We ran Boltzmann equation in r2SCAN on Sc3InS6 in R3 and found that its off-diagonal fraction κ_OD/κ_L at room temperature (BTE, r2SCAN) is 10.00 %, its ratio of maximum to minimum directional lattice thermal conductivity at room temperature from the Boltzmann transport equation with the r2SCAN functional is 1.14, its 300 K lattice thermal conductivity (LTC) in the lowest-κ direction from r2SCAN Boltzmann transport calculations is 2.75 W m-1 K-1, its mean relative spectral width of the phonon modes at room temperature from Boltzmann transport theory at the r²SCAN level is 2.30 % and its mean phonon thermal conductivity at room temperature calculated with the r2SCAN functional is 2.88 W m-1 K-1.

We ran r²SCAN on CsCu3O2 in P-3m1, No. 164 (remark: without LO-TO splitting) and found that its highest phonon wavenumber at q = 0 (without LO–TO splitting) is 626 cm^-1.

We ran r²SCAN on CsSi3As3 in Pbam, No. 55 and found that its E_f is -0.34 eV atom⁻¹.

We ran r²SCAN on Ca2V2O7 in C2/m and found that its maximum directional lattice thermal conductivity at room temperature from the Boltzmann transport equation with r2SCAN is 4.18 W m-1 K-1.